## α-gallium mononitride, iron-on-gallium substitution next to beryllium in an interstitial position (Fe<sub>Ga</sub>–Be<sub>i</sub>), charge +2, spin 5/2, about Cs symmetry, nucleus: Ga with 4 N at 1.93 to 1.95 Å, 3.21 Å from the atom with the most spin, mean of 2 alike
PBEsol on HSE06 geometries results
nuclear quadrupole coupling constant (NQCC) of gallium-69: -6.41 MHz
Voronoi spin population of the atom: 0.016 electrons